Within MS2, tetragonal ScRhCu2 intermetallic (space group I4/mmm) is found to have an enthalpy of formation of -0.42 eV per atom.